Computed values

| Formula | Case | Functional | Remark | Shortest distance from the molecule's Mo to an inhibitor's H [Å] | Height of the precursor's Mo above the undisturbed layer's top heavy atom [Å] | Net Bader charge of the adsorbed molecule [e] |
|---|---|---|---|---|---|---|
| amorphous Al2O3 surface bearing 7.2 OH groups per nm² | MoO2Cl2 adsorbed on a full inhibitor layer of 1-octanethiol (bound by OctSH + OH* → C8H17S* + H2O; 4.5 per nm²), 1.11 nm² cell | r²SCAN+rVV10 | one patch of a glass that a learned potential made; the slab has a lower form | 2.83 | 0.4 | -0.01 |
| bare TiN(100) slab | MoOCl4 adsorbed on a full inhibitor layer of butanal (bound by butanal → C4H7O* + ½ H2; 5.6 per nm²), less one molecule per cell,, 1.78 nm² cell | r²SCAN+rVV10 | its electronic state is in doubt; the adsorbed precursor is ionized, so this holds only at about one per cell | 2.90 | 0.1 | -0.83 |